Simulation summary

Within r2SCAN meta-GGA, La₂ThS₅ (#62) is found to have a 5d orbital population per La atom (occupied states) of 1.7, a 4f orbital population per La atom (occupied states) of 0.2, a barycentre of the filled part of the La 4f band referenced to the valence band edge E_v of -1.54 eV, a 6d orbital population per Th atom (occupied states) of 2.3, a 5f orbital population per Th atom (occupied states) of 0.7 and a barycentre of the filled part of the Th 5f band referenced to the valence band edge E_v of -1.46 eV. Within r2SCAN meta-GGA, LaY₃Al₄ (#123) is found to have an unscreened Drude ħω_p of 3.50 eV, a position of the lowest plasmon resonance of 13.14 eV, a −ε′/ε″ (633 nm) of 0.09, an opaque-surface solar absorptance α_sol of 40 %, a T_lum (film thickness 10 nm) of 16 % and a bandwidth of hyperbolic dispersion of 0.00 eV.